W2MoReS8 [Imm2]; rVV10 (remark: doubtful: the average over energy may be far from the value at the Fermi level itself, and can even change the other way); density of states within about 0.4 eV of the Fermi level: 0.263 states/eV per atom
YAu₂Ga₂ [P4/nmm], (100) surface, d_slab = 6.4 Å; GGA-PBEsol; computed band gap: 0.00 eV
Si₇C [Pm], P at the Si position (P_Si) (site 5 of 7), 7.14% P-doped; r2SCAN meta-GGA; lattice constant a: 5.962 Å; lattice constant b: 3.640 Å; lattice constant c: 6.299 Å; mean distance from the doped site to its 4 nearest neighbours: 2.290 Å; change in volume per atom: -1.390 %
Sc₈C₃N [R3̄m], neutral H interstitial (Hᵢ), 48-atom host supercell; r2SCAN meta-GGA; density of states within about 0.4 eV of the Fermi level: 0.563 states/eV per atom
HfZrSe2Te2 [P3m1], neutral Zr vacancy (site 1 of 2), 48-atom cell; HISS (remark: doubtful: the cell, or its vacuum, may be too small for this result); density of states within about 0.4 eV of the Fermi level: 0.092 states/eV per atom
BaH₂O₇Br₂ [C2/c], S at the Br position (S_Br), 1 of 4 replaced; r2SCAN meta-GGA; net spin moment of the cell: 1 μB; largest spin moment on one atom: 0.152 μB
Nb₄CuGaC₂ [P6̄m2], (112̄0) surface, d_slab = 4.7 Å; HSE06 hybrid DFT; work function: 3.77 eV
Pt5Ag6 [Cm], Au substituting for Pt (next to 8 Ag and 4 Pt), 1 in 15; r2SCAN meta-GGA; density of states within about 0.4 eV of the Fermi level: 0.471 states/eV per atom
AgAsS [Pnma], (001) surface, 5.9 Å film; HISS (remark: doubtful: it includes the strain energy of another functional's geometry); surface energy: 0.88 J/m2
Ti₄Ag₃Au₃ [Cmmm]; GGA-PBEsol; magnetic moment: 0.23 μB/atom
Pb₄Sb₂O [I4mm]; TM; density of states within about 0.4 eV of the Fermi level: 0.220 states/eV per atom
CeCr₂CSi₂ [P4/mmm], neutral Si-on-C antisite defect (Si_C), 24-atom host supercell; HSE06 hybrid DFT; density of states within about 0.4 eV of the Fermi level: 0.496 states/eV per atom
IrCo₁₄Pt [P4/mmm], neutral Ir-on-Co antisite defect (Ir_Co) (site 3 of 5), 32-atom host supercell; r2SCAN meta-GGA; density of states within about 0.4 eV of the Fermi level: 0.858 states/eV per atom; spin polarisation near the Fermi level: -62.78 %; net spin moment of the cell: 52.35 μB; largest spin moment on one atom: 1.939 μB
ZrTiPt₂Si₂ [R3m], neutral Pt vacancy (V_Pt) (next to 4 Si, 3 Ti and 1 Zr), 24-atom host supercell; HLE17; computed widest gap near the Fermi level: 0.515 eV; computed gap between filled and empty levels: 0.515 eV
MgAuCu₂ [I4/mmm], (100) surface, d_slab = 7.7 Å; MACE-MPA-0 (machine-learned potential); surface energy: 1.04 J/m2
EuFe₂P₂ [I4/mmm], neutral Fe-on-Eu antisite defect (Fe_Eu), 25-atom host supercell; GGA-PBEsol; density of states within about 0.4 eV of the Fermi level: 1.365 states/eV per atom; spin polarisation near the Fermi level: 50.49 %; net spin moment of the cell: 28.71 μB; largest spin moment on one atom: 6.611 μB